{"formula": "reaction Ir(EtCp)(cod)* → Ir(EtCp)* + cod* on Ir(211) precovered with 7.7 O per nm²", "case": "1.82 nm² cell, cod: 1,5-cyclooctadiene", "xc": "harmonic transition-state theory on optB88-vdW//rev-vdW-DF2", "remark": "the same calculation in rev-vdW-DF2 missed its lab check on clean surfaces' barriers; may be too fast, as any rise to the separated fragments isn't counted", "log10 of the rate constant of the forward reaction in s⁻¹ at 200 °C": 1.4, "log10 of the rate constant of the forward reaction in s⁻¹ at 300 °C": 3.6, "log10 of the rate constant of the forward reaction in s⁻¹ at 400 °C": 5.2}